{"compound": "gas-phase dissociation In(CH2tBu)Cl2 → In(CH2tBu)Cl + Cl", "method": "r2SCAN-D4//ωB97X-D3(BJ)", "remark": "not checked against measurements", "ΔE_diss(0 K) [eV]": 3.88}